Simulation summary

the gas-phase dissociative ionization e⁻ + ZnMe(OtBu) → Zn(OtBu)⁺ + CH3 + 2 e⁻ | PBE0-D3(BJ)//ωB97X-D3(BJ) (remark: not checked against measurements) | thermodynamic threshold (T = 0 K): 11.10 eV
gas-phase electron-impact dissociative ionization CdCl2 + e⁻ → Cl⁺ + CdCl + 2e⁻ | CCSD(T)//ωB97X-D3(BJ) (remark: not checked against measurements) | thermodynamic threshold (T = 0 K): 16.77 eV